Calculated properties

When FrP2IO8 (C2/m) is calculated with DFT (r2SCAN), the bandgap (r2SCAN, SOC not included) is 2.90 eV.
We ran DFT (r2SCAN) on orthorhombic OsCs2O5 (Fmm2) and found that its bandgap (r2SCAN, SOC not included) is 2.10 eV.